Simulation summary

Calculations on an ordered monolayer of the carboxylic acid C19H38O2 (R-COOH → RCOO* + ½ H2, R = octadecyl) on clean Co(0001) (4.76 molecules per nm², 1 per cell) with rev-vdW-DF2 (remark: not checked against measurements; uncertain by about 0.2 μB) yield a change in the ferromagnetic slab's spin moment on coating of -0.1 μB per molecule.

With HSE06 ΔSCF on r2SCAN geometries, we obtain for a defect pair of magnesium at the boron position and carbon at the boron position in c-BN (charge -2, atom: C with 3 N at 1.41 to 1.53 Å and 1 B at 1.59 Å, part of the defect) (remark: such values missed their lab check) a core-level C 1s binding-energy shift (relative to C on N's site at charge -1) of 4.61 eV.

With HSE06-D3(BJ) on r2SCAN+rVV10 geometries, we obtain for one Se atom on free-standing bicrystalline graphene with a 21.8° misorientation (pentagon-heptagon tilt boundary) (remark: barely checked against measurements) a binding energy (at its deepest site, against the free atom, positive if bound) of 0.75 eV.

Calculations on an O atom (bonded to 2 Ga and 2 Zn at 1.87 to 2.28 Å) in amorphous GaZnO_x (Ga/Zn = 1/2) (defect-free, quenched sample 6) with r2SCAN with semicore states (remark: such values missed their lab check; a learned potential made the glass) yield a quadrupole coupling C_Q of ¹⁷O of -4.67 MHz.

With transition-state theory on rev-vdW-DF2//r2SCAN+rVV10, we obtain for the reaction SiH3* → SiH2* + H* (decomposition of an adsorbed fragment; the group's H moves to a surface Ga atom that is two bonds from its site, and its Si atom bonds to a surface P atom that is three or more bonds from its site) at two bonded surface atoms (Ga-SiH3 and P-H) on otherwise adsorbate-free GaP(110) (1.25 nm² cell) (remark: r2SCAN+rVV10 missed its lab check on barriers) a log10 of the rate constant of crossing the barrier in s⁻¹ (400 °C) of 6.0, a log10 of the rate constant of crossing the barrier in s⁻¹ (550 °C) of 7.0 and a log10 of the rate constant of crossing the barrier in s⁻¹ (700 °C) of 7.6.

With r2SCAN+rVV10, we obtain for GaN(10-10):F,H (one F per top Ga, one H per top N) + 4.1 HF nm⁻² (0.99 nm² cell) (remark: a rebuilt layer, which a real surface needn't reach) a mean Bader charge before the modification (lifted surface Ga bonded to 3 F of the added atoms) of 1.80 e, a mean Bader charge after the modification (lifted surface Ga bonded to 3 F of the added atoms) of 2.09 e, a mean length of the intact back bonds to N before the modification (lifted surface Ga bonded to 3 F of the added atoms) of 1.939 Å and a mean length of the intact back bonds to N after the modification (lifted surface Ga bonded to 3 F of the added atoms) of 1.848 Å.

With HSE, we obtain for Ge on Hf's site near the interface of monoclinic HfO2(001) on amorphous SiO2 (0.5 Å into the monoclinic HfO2 from interface 2, at a site bonded to 7 O) (remark: one site in one model; this method missed its lab check) an isotropic Ge-73 hyperfine coupling of the atom with the most spin (charge state -1) of -996.5 MHz.

Calculations on a Zn atom (bonded to 4 O; 3.24 Å from the defect) at an O vacancy holding two H (charge +2; as one H on metal and a hydroxyl; the missing O was bonded to 2 In and 2 Zn; nearest metals In at 1.9 Å, Zn at 2.1 Å, Zn at 2.2 Å, Ga at 3.1 Å and In at 3.2 Å) in a-In–Ga–Zn–O with cation ratio In:Ga:Zn = 1:1:4 with HSE06 on r2SCAN geometries (remark: such values missed their lab check; a learned potential made the glass) yield a quadrupole coupling C_Q of ⁶⁷Zn of 39.4 MHz.

Calculations on iridium diffusion via vacancies in RuAl [#221] (on Ru's site, paired with a vacancy of Ru) with optB86b-vdW on r2SCAN geometries (remark: not checked against measurements) yield a solute-vacancy binding energy (positive if they attract) of 0.04 eV.

Calculations on AlH(CH3)2 adsorbed on Al/Co-terminated CoAl(110) precovered with 14.3 Al per nm² (0.91 nm² cell) with rev-vdW-DF2 (remark: it may split as it lands) yield a shortest bond from adsorbate Al to surface Al of 2.64 Å, a shortest bond from adsorbate C to surface Al of 2.27 Å, a shortest bond from adsorbate H to surface Al of 1.74 Å, a longest Al-C bond length within the adsorbate of 2.12 Å and a Al-H bond length within the adsorbate of 1.80 Å.

Calculations on the reaction Ru(cymene)(tmm)* → Ru(cyclo[C(C(CH3)2)CHCHC(CH3)CHCH])(tmm)* + H* on Ru(0001) precovered with 5.0 O per nm² (1.59 nm² cell, cymene: p-cymene, tmm: trimethylenemethane) with r2SCAN+rVV10//rev-vdW-DF2 (remark: the same calculation in rev-vdW-DF2 missed its lab check on clean surfaces' barriers) yield an activation barrier from the adsorbed reactant of 0.52 eV and an energy of the transition state less that on the clean surface, both relative to the gas of 0.73 eV.

With r²SCAN, we obtain for monoclinic P21/c HfO2 doped with 12.5% Ce on the cation sites (clamped to the polar phase's (111) plane at +2% biaxial strain, in its own lowest orientation, one quasi-random Hf28Ce4O64 cell) (remark: not checked against measurements) an energy relative to the polar Pca21 film of 3.6 meV per formula unit.

With RPBE//r2SCAN+rVV10, we obtain for the etch step (*Ge)SiH3 + H(g) → *Ge• + SiH4(g) (H• breaking the last Si-Ge back bond, from the Si side) on Ge(111), with one H on each top Ge atom (1.25 nm² cell) (remark: r2SCAN+rVV10 missed its lab check on barriers; no saddle was found; semilocal DFT tends to lower or remove radicals' barriers) an overall barrier (largest rise from any state to a later one, desorption included) of 0.00 eV.

Calculations on the reaction O-H* + O-Al(OiPr)2* → (O)2Al(OiPr)* + iPrOH (later ligand exchange; following O-H* + Al(OiPr)3 → O-Al(OiPr)2* + iPrOH; the grafted Al is bonded to one O and two OH of the surface) on hydroxylated α-Al2O3(0001), with 15.3 bridging OH per nm² (1.37 nm² cell) with r2SCAN+rVV10 yield a H-O distance at the transition state (a bond that the reaction forms) of 1.15 Å, a O-H distance at the transition state (a bond that the reaction breaks) of 1.29 Å, a Al-O distance at the transition state (a bond that the reaction breaks) of 1.96 Å and a lower bound on the transition state's imaginary frequency of 615 cm-1.

Calculations on VCl4 + BH3 → VHCl3 + BH2Cl (gas-phase ligand exchange) with collision-limit rate theory on CCSD(T)//ωB97X-D3(BJ) (remark: not checked against measurements; no saddle was found, and the real rate may be far lower; a second search found a slower path, over a saddle) yield a log10 of an upper bound on the rate constant in cm³ molecule⁻¹ s⁻¹ (100 °C, high-pressure limit) of -11.9, a log10 of an upper bound on the rate constant in cm³ molecule⁻¹ s⁻¹ (200 °C, high-pressure limit) of -10.9, a log10 of an upper bound on the rate constant in cm³ molecule⁻¹ s⁻¹ (300 °C, high-pressure limit) of -10.2 and a log10 of an upper bound on the rate constant in cm³ molecule⁻¹ s⁻¹ (400 °C, high-pressure limit) of -9.8.

Calculations on interstitial carbon diffusion in Ta4N5 [#87] (on the way C takes a site of N and pushes that atom out) with r2SCAN+rVV10 on rescaled r2SCAN geometries (remark: not checked against measurements) yield a migration barrier for diffusion along [001] (without zero-point energy) of 3.12 eV and a migration barrier for diffusion along [001] (with zero-point energy from r2SCAN) of 3.07 eV.

Calculations on an O atom (bonded to Mo) of intact adsorbed MoO2Cl2 on clean In0.5Ga0.5As(110) (coverage 0.69 per nm²) with HSE06 ΔSCF on r2SCAN+rVV10 geometries (remark: its lab check passed, but had no case like this; the alloy is an ordered stand-in; less sure, as electrons probably drifted into a level that the hole pulls down) yield a core-level O 1s binding energy (from the vacuum level of the adsorbate-free surface, calibrated to one measured line) of 535.77 eV.

With DD-PBE0 on HSE06 geometries, we obtain for iridium in an interstitial position in monoclinic HfO2 [#14] (charge +2, spin 1/2, about Ci symmetry, nucleus: Hf with 7 O at 2.04 to 2.25 Å and 1 Ir at 2.58 Å, 2.58 Å from the atom with the most spin, mean of 2 alike) a net spin on the atom (in its Voronoi cell) of -0.004 electrons.

Calculations on an O atom (of a hydroxyl; neighbours Ga at 1.93 Å (which has 4 O), Zn at 2.13 Å (4 O), Zn at 2.19 Å (4 O); H at 0.993 Å; 0.99 Å from the defect) at interstitial H (charge +1; as a hydroxyl; nearest metals Zn at 2.4 Å, Ga at 2.5 Å, Zn at 2.6 Å, Ga at 2.6 Å and Zn at 2.8 Å) in amorphous GaZnO_x (Ga/Zn = 1/5) with LAK with a full core hole on r2SCAN geometries (remark: such values missed their lab check; a learned potential made the glass) yield a shift of the onset of the O K-edge absorption (relative to the same atom without the defect) of 2.19 eV and a shift of the centroid of the O K-edge absorption (relative to the same atom without the defect) of 0.83 eV.

With HSE, we obtain for interstitial H in amorphous In-Si-Zn oxide (In:Si:Zn = 3:1:2) (mean over 4 sites with 2 In around the site, Fermi level at the conduction band minimum, against ½H2) (remark: a learned potential made the glass; not checked against measurements) a formation energy (charge -1, counting only the hydride at -1) of 0.66 eV.

Calculations on the reaction O-GaEt2* + H → O-GaEt(CH2CH2)* + H2 (hydrogen abstraction by a radical; following O-H* + GaEt3 → O-GaEt2* + C2H6; the grafted Ga is bonded to one O and one OH of the surface) on α-cristobalite SiO2(101) with 4.9 single silanols per nm² (1.63 nm² cell) with r2SCAN+rVV10 yield a calculated gap of the thin slab with its surface states (before the step) of 4.67 eV, a calculated gap of the thin slab with its surface states (at the transition state) of 2.27 eV and a calculated gap of the thin slab with its surface states (after the step, with any gaseous product gone) of 2.55 eV.

With r2SCAN+rVV10, we obtain for a wurtzite AlN(0001) capacitor with short-circuited Ni(001) electrodes (8 cation planes thick, fcc Ni strained to fit the film, abrupt single-domain model, at the interface that the polarization points away from) (remark: not checked against measurements; the electrode is strained by up to 5.8%) a distance from the film's outermost cations to the electrode's first plane of 2.41 Å, a buckling of the electrode's first plane of 0.43 Å, a Bader charge of the nearer half of the electrode of 3.23 e/nm², a mean magnetic moment in the electrode's first plane of 0.75 μB, a mean Bader charge of the film's outermost N of -2.10 e and a greatest height of the film's N beyond its outermost cations of 0.69 Å.

With HSE06 (relaxed in HSE06) + transition-state theory with r2SCAN prefactors, we obtain for H interstitial in amorphous In-Hf-Zn-O (In:Hf:Zn = 3:1:2) (145-atom sample no. 3) (remark: a learned potential made the glass; the activation energy is too high, to judge by measurements on In-Ga-Zn oxides) a log10 of the defect's diffusivity in cm²/s (charge +1, at 100 °C) of -18.3, a log10 of the defect's diffusivity in cm²/s (charge +1, at 200 °C) of -14.8, a log10 of the defect's diffusivity in cm²/s (charge +1, at 300 °C) of -12.5 and a log10 of the defect's diffusivity in cm²/s (charge +1, at 400 °C) of -10.9.

With r2SCAN+rVV10, we obtain for the etch step *TaCl2 + *Cl → TaCl3(g) (the Ta is an adatom, and takes Cl from the terrace) on Cl-covered Ta(110) (3.3 Cl atoms per nm² on the terrace) (1.23 nm² cell) (remark: other bonds change too) a zero-point correction to the activation barrier of -0.02 eV and a zero-point correction to the reaction energy (to the separated products) of -0.04 eV.

Calculations on an O vacancy holding two H (charge +1; as two H on metals; the missing O was bonded to 2 Ga and 1 Zn; nearest metals Ga at 1.8 Å, Ga at 2.2 Å, Zn at 2.3 Å, Ga at 2.9 Å and Ga at 3.2 Å) in amorphous Ga-Zn oxide (Ga:Zn = 5:1) with LAK on r2SCAN geometries (remark: not checked against measurements; a learned potential made the glass; the structure isn't a minimum in HSE06; this form is never the stable one in HSE06) yield a standard deviation of the whole ESR pattern from In, Ga and H hyperfine splittings of 19.9 mT, a standard deviation of the whole ESR pattern from In, Ga and H hyperfine splittings (without the nucleus that adds most) of 10.2 mT and a participation ratio of the spin (as a share of a cell of about 170 atoms) of 0.031.

With LAK on r2SCAN geometries, we obtain for a Zn atom (bonded to 4 O at 1.99 to 2.06 Å) in a-In–Ga–Zn–O with cation ratio In:Ga:Zn = 2:1:3 (defect-free, quenched sample 5) (remark: such values missed their lab check; a learned potential made the glass) a quadrupole coupling C_Q of ⁶⁷Zn of 5.2 MHz.

With PBEsol on rescaled r2SCAN geometries, we obtain for (111) cleavage through a layer of substitutional Ag on Ir sites in Ir [#225] (3.91 Ag per nm² or 1 per 4 primitive cells of the plane, neutral cell, cut between atomic planes 2.22 Å apart) (remark: not checked against measurements) a change in the rigid work of separation per Ag atom (from the pure crystal's) of -0.84 eV, a peak traction (in rigid separation, estimated at r2SCAN's peak opening) of 39.2 GPa and a relative change in the peak traction (from the pure crystal's, estimated at r2SCAN's peak opening) of -12.3 %.

With transition-state theory with Eckart tunneling on ωB97M-V//ωB97X-D3(BJ), we obtain for the gas-phase ligand exchange SiH(N(CH3)2)3 + GeH4 → SiH2(N(CH3)2)2 + GeH3N(CH3)2 (remark: not checked against measurements) a log10 of the reaction probability per collision (100 °C, high-pressure limit) of -24.6, a log10 of the reaction probability per collision (200 °C, high-pressure limit) of -20.5, a log10 of the reaction probability per collision (300 °C, high-pressure limit) of -17.8 and a log10 of the reaction probability per collision (400 °C, high-pressure limit) of -15.9.

Calculations on AlH3(N(CH3)3) adsorbed on Al/Rh-terminated RhAl(110) precovered with 11.9 F per nm² (1.01 nm² cell) with RPBE//rev-vdW-DF2 (remark: the same calculation in rev-vdW-DF2 missed its lab check on clean surfaces; the surface itself rearranges; the layer rearranges into a lower form than its reference; an adsorbed state may be short-lived; it may split as it lands; the layer has a lower arrangement that the search missed; may include a further rebuilding of the surface) yield an adsorption energy (negative if bound) of -3.04 eV.

Calculations on gaseous IrCp (name: (cyclopentadienyl)iridium) with G0W0@ωB97X-D3(BJ)//ωB97X-D3(BJ) (remark: not checked against measurements) yield a binding energy of occupied level 13 (counted from the highest, with levels of like energy grouped) of 14.0 eV, a binding energy of occupied level 14 (counted from the highest, with levels of like energy grouped) of 14.2 eV, a binding energy of occupied level 15 (counted from the highest, with levels of like energy grouped) of 17.8 eV, a binding energy of occupied level 16 (counted from the highest, with levels of like energy grouped) of 18.2 eV, a binding energy of occupied level 17 (counted from the highest, with levels of like energy grouped) of 22.7 eV and a binding energy of occupied level 18 (counted from the highest, with levels of like energy grouped) of 27.1 eV.

Calculations on solid Fe(C7H8BO2)(C5H5) (C7H8BO2 has SMILES c1cc[c-](B2OCCO2)c1) (molecular crystal, space group P212121, 4 formula units per primitive cell) with r2SCAN+rVV10//rev-vdW-DF2 (remark: the same calculation in rev-vdW-DF2 missed its lab check on differences between like compounds; melting and decomposition are ignored) yield a log10 of the vapor pressure in Pa (25 °C) of -3.3, a log10 of the vapor pressure in Pa (75 °C) of -0.4, a log10 of the vapor pressure in Pa (125 °C) of 1.7, a log10 of the vapor pressure in Pa (175 °C) of 3.3 and a sublimation temperature at a vapor pressure of 1 Torr of 411 K.

With ωB97X-D3(BJ), we obtain for gaseous Cr(CO)4(NCMe) (name: (acetonitrile)tetracarbonylchromium) a shortest Cr-C distance (center to ligand) of 1.831 Å, a longest Cr-C distance (center to ligand) of 1.906 Å, a Cr-N distance of 2.049 Å, a smallest C-Cr-C angle of 88 degrees, a largest C-Cr-C angle of 175 degrees and a smallest C-Cr-N angle of 92 degrees.